Calculated properties

We ran DD-r²SCAN on interstitial Ru in alpha-Al2O3 [R-3c] (net spin 2 μB at charge 0 and 1 μB at charge -1) (remark: the spin is unsure; a lower electronic state was found; one charge is never the lowest (negative U); one vibration describes it poorly; from an extrapolated curve; such barriers missed their lab check, and real ones can be far lower) and found that its classical capture barrier from the configuration-coordinate curves (electron capture at charge 0) is 0.42 eV, its Marcus capture barrier (electron capture at charge 0) is 0.07 eV and its Marcus capture barrier (hole capture at charge -1) is 2.12 eV.

When a nickel dopant on a gallium site in ZB gallium(III) arsenide (total magnetic moment 2 μB for q = -1 and 1 μB for q = -2) is calculated with DFT-r2SCAN (remark: one charge would lose its carrier to a band; from an extrapolated curve; such barriers missed their lab check, and real ones can be far lower), the classical capture barrier from the configuration-coordinate curves (hole capture at charge -2) is 1.69 eV.

We ran DFT-r2SCAN on interstitial gallium in wurtzite gallium(III) nitride (total magnetic moment 0 μB for q = +3 and 1 μB for q = +2) (remark: such barriers missed their lab check, and real ones can be far lower) and found that its classical capture barrier from the configuration-coordinate curves (hole capture at charge +2) is 0.18 eV.

We ran DFT-HSE06 on a phosphorus dopant on an oxygen site in monoclinic hafnium dioxide (oxygen site having 3 hafnium neighbours, mean distance 2.08 Å, excess of spin-up over spin-down worth 1 μB at charge +6 and 0 μB at charge +5, charge +5 relaxed to a metastable form) (remark: it has rearranged away from the named sites; one charge is never the lowest (negative U); an unsure charge correction; one vibration describes it poorly; the host also self-traps holes; such barriers missed their lab check, and real ones can be far lower) and found that its classical capture barrier from the configuration-coordinate curves (hole capture at charge +5) is 0.15 eV and its Marcus capture barrier (hole capture at charge +5) is 0.07 eV.

When Rh on Zr's site in monoclinic ZrO2 [P21/c] (net spin 1 μB at charge -4 and 0 μB at charge -5, in a metastable form at charge -5) is calculated with DD-r²SCAN (remark: one charge is never the lowest (negative U); it has rearranged away from the named sites; a lower electronic state was found; one vibration describes it poorly; such barriers missed their lab check, and real ones can be far lower), the classical capture barrier from the configuration-coordinate curves (electron capture at charge -4) is 0.35 eV and the Marcus capture barrier (electron capture at charge -4) is 0.22 eV.

We ran DFT-r2SCAN on As on O's site in beta-Ga2O3 [C2/m] (on the O site with 3 Ga neighbours at a mean 1.91 Å, net spin 0 μB at charge +1 and 1 μB at charge 0, in a metastable form at charge +1) (remark: a lower electronic state was found; one charge is never the lowest (negative U); one vibration describes it poorly; the host also self-traps holes; such barriers missed their lab check, and real ones can be far lower) and found that its classical capture barrier from the configuration-coordinate curves (hole capture at charge 0) is 0.14 eV.

We ran DFT-HSE06 on substitutional rhodium in α-germanium (total magnetic moment 0 μB for q = +1 and 1 μB for q = 0) (remark: the carrier changes its orbital on the way; from an extrapolated curve; such barriers missed their lab check, and real ones can be far lower) and found that its classical capture barrier from the configuration-coordinate curves (electron capture at charge +1) is 0.33 eV and its classical capture barrier from the configuration-coordinate curves (hole capture at charge 0) is 0.04 eV.

When substitutional zinc in diamond cubic elemental silicon [Fd$\bar{3}$m, cubic] (total magnetic moment 1 μB for q = -1 and 0 μB for q = -2) is calculated with DFT-HSE06 (remark: the carrier changes its orbital on the way; this level is far from its measurements; from an extrapolated curve; such barriers missed their lab check, and real ones can be far lower), the classical capture barrier from the configuration-coordinate curves (hole capture at charge -2) is 0.65 eV.

We ran DD-r²SCAN on a rhenium dopant on a silicon site in alpha-quartz silicon dioxide [P3$_{2}$21, trigonal] (total magnetic moment 1 μB for q = +2 and 2 μB for q = +1) (remark: from an extrapolated curve; such barriers missed their lab check, and real ones can be far lower) and found that its classical capture barrier from the configuration-coordinate curves (hole capture at charge +1) is 0.39 eV.

When the silicon vacancy adjacent to a boron dopant on a silicon site in 4H-carborundum (hh configuration (hexagonal Si site + hexagonal Si site), total magnetic moment 2 μB for q = -1 and 3 μB for q = -2, metastable configuration for q = -1) is calculated with HISS (remark: may be a broken-symmetry spin state; the spin is unsure; the pair isn't bound at some charges; such barriers missed their lab check, and real ones can be far lower), the classical capture barrier from the configuration-coordinate curves (electron capture at charge -1) is 1.64 eV and the Marcus capture barrier (electron capture at charge -1) is 1.33 eV.

We ran DFT-HSE06 on the iridium interstitial in β-trisilicon tetranitride (total magnetic moment 1 μB for q = 0 and 0 μB for q = -1) (remark: the carrier changes its orbital on the way; from an extrapolated curve; such barriers missed their lab check, and real ones can be far lower) and found that its classical capture barrier from the configuration-coordinate curves (hole capture at charge -1) is 0.75 eV.

We ran HISS on a rhodium dopant on a silicon site in zinc-blende Si$_{0.5}$Ge$_{0.5}$ (ordered alloy, total magnetic moment 0 μB for q = +1 and 1 μB for q = 0) (remark: the same atoms are lower as another defect; from an extrapolated curve; such barriers missed their lab check, and real ones can be far lower) and found that its classical capture barrier from the configuration-coordinate curves (electron capture at charge +1) is 0.69 eV and its classical capture barrier from the configuration-coordinate curves (hole capture at charge 0) is 0.33 eV.

When a manganese dopant on a zinc site in wurtzite zinc(II) oxide [P6$_{3}$mc, hexagonal] (total magnetic moment 4 μB for q = +1 and 5 μB for q = 0) is calculated with HISS (remark: such barriers missed their lab check, and real ones can be far lower), the classical capture barrier from the configuration-coordinate curves (electron capture at charge +1) is 0.11 eV, the Marcus capture barrier (electron capture at charge +1) is 0.13 eV and the Marcus capture barrier (hole capture at charge 0) is 0.00 eV.

When Al on Zn's site next to a vacancy of O in InGaZnO4 [P2/m] (with its cations ordered, on the O site with 3 In + 1 Zn neighbours at a mean 2.12 Å, net spin 0 μB at charge +3 and 1 μB at charge +2) is calculated with HISS (remark: one charge is never the lowest (negative U); the pair isn't bound at some charges; from an extrapolated curve; such barriers missed their lab check, and real ones can be far lower), the classical capture barrier from the configuration-coordinate curves (electron capture at charge +3) is 0.00 eV, the Marcus capture barrier (electron capture at charge +3) is 0.01 eV and the Marcus capture barrier (hole capture at charge +2) is 1.21 eV.

We ran DD-r²SCAN on the oxygen vacancy in ordered Hf$_{0.5}$Zr$_{0.5}$O$_{2}$ [Pc, monoclinic] (2Hf+1Zr-coordinated O site (mean 2.11 Å), net spin polarization 0 μB in the +2 charge state and 1 μB in the +1 charge state) (remark: the host also self-traps holes; such barriers missed their lab check, and real ones can be far lower) and found that its classical capture barrier from the configuration-coordinate curves (hole capture at charge +1) is 2.15 eV and its Marcus capture barrier (hole capture at charge +1) is 1.73 eV.

When Cr on In's site in bixbyite In2O3 [Ia-3] (on the In site with 6 O neighbours at a mean 2.19 Å, net spin 1 μB at charge +2 and 2 μB at charge +1) is calculated with DFT-HSE06 (remark: such barriers missed their lab check, and real ones can be far lower), the classical capture barrier from the configuration-coordinate curves (electron capture at charge +2) is 0.10 eV and the Marcus capture barrier (electron capture at charge +2) is 0.15 eV.